{"formula": "Mg3Nb6O11", "sg": "P-3m1", "case": "gap: G0W0, wavelength: 589, thickness: 500", "xc": "r²SCAN with spin-orbit coupling, by independent particles and with the shift to G0W0's gap", "remark": "rough", "absorption coefficient at 589 nm with spin-orbit coupling [per μm]": 1.85}